First-principles data

With rSCAN, we obtain for a Ge substitutional on P in ordered ZnSnP0.5As1.5 (C2) (sublattice concentration 1/4) (remark: doubtful: it includes the strain energy of another functional's geometry) a substitution energy of 1.19 eV.
With LDA, we obtain for a Bi substitutional on Si (site 1 of 2) in β-B3Si (sublattice concentration 1/16) (remark: doubtful: it includes the strain energy of another functional's geometry) a substitution energy of 2.74 eV.
Calculations on Li substituting for Zn in Hg3ZnSTe3 (R3m) (1 in 4) with PBEsol yield a substitution energy of -0.47 eV.
With PBEsol, we obtain for a Pb substitutional on Ga in GaMoNbTi (P4mm) (sublattice concentration 1/8) a substitution energy of 1.59 eV.
With LDA, we obtain for a Pb substitutional on Al in AlCr3 (Pm-3n) (sublattice concentration 1/8) (remark: doubtful: it includes the strain energy of another functional's geometry) a substitution energy of 2.91 eV.
Calculations on a Bi substitutional on Te (site 1 of 2) in ordered ZnS0.375Se0.375Te0.25 (P3m1) (sublattice concentration 1/6) with TM (remark: doubtful: it includes the strain energy of another functional's geometry) yield a substitution energy of 1.77 eV.
With PBEsol, we obtain for Ge substituting for Si (next to 3 Si, 5 Ta and 2 V) in Ta4V2Si5 (C2/c) (1 in 20) a substitution energy of 0.56 eV.
With HSE06, we obtain for a vanadium substitutional on Ta in TaO2 (I41/a) (sublattice concentration 1/8) (remark: doubtful: it includes the strain energy of another functional's geometry) a substitution energy of -1.07 eV.